Calculated properties

CaGeN2 [I-42d]
functional: HSE
volume: 13 Å³ per atom

Ti4C3Sb [P63/mmc], (0001) surface
functional: r²SCAN
surface energy: 0.9 J/m²

cadmium(II) iodide (CdI2) [Ibam], Na_Cd
functional: the study of a defect (r2SCAN+rVV10, against HSE06's band edges)
defect's formation energy in mid-gap, under the growth that favours it: 1.02 eV

LiCa7Cu8O16 [Cm]
functional: HSE
energy of formation: -1.7 eV per atom

KSr4P2I3 [P-3m1], Te_I
functional: the study of a defect (r2SCAN, against HSE06's band edges, with one trapped carrier's self-interaction removed)
peak energy of the acceptor's emission: 1.65 eV
defect's formation energy in mid-gap, under the growth that favours it: 0.14 eV

TiSn2O4 [Pbam]
functional: r2SCAN+rVV10
energy of formation: -2.3 eV per atom

ordered Mn3Fe2Ge2.5Si0.5 [Amm2]
functional: r²SCAN
net moment: 1.8 μB per atom

LuHfC2 [R-3m]
functional: r²SCAN
net moment: 0.0 μB per atom

InTaS2 [P-6m2]
functional: r2SCAN+rVV10
energy of formation: -1.0 eV per atom

B3AsP2 [Imm2], H_i
functional: r2SCAN, against HSE06's band edges
defect's donor level, below the conduction-band bottom: 1.11 eV
defect's deepest level, from the nearer band edge: 0.73 eV
formation energy of interstitial H⁺ at the valence-band top: 2.40 eV

GaGe3As4 [P4332]
functional: r2SCAN+rVV10
shear modulus: 25 GPa
Young's modulus: 61 GPa

KMoO2 [R-3m]
functional: r2SCAN+U
net moment: 0.0 μB per atom

CaSnO3 [R-3]
functional: HSEsol
net moment: 0.0 μB per atom

Ba2LuScH2O4 [P3121]
functional: r²SCAN
energy of formation: -2.7 eV per atom

KSr2YPtZn3 [P3m1]
functional: r2SCAN+rVV10
net moment: 0.0 μB per atom

Ba2PtCu2 [Immm]
functional: r²SCAN
volume: 24 Å³ per atom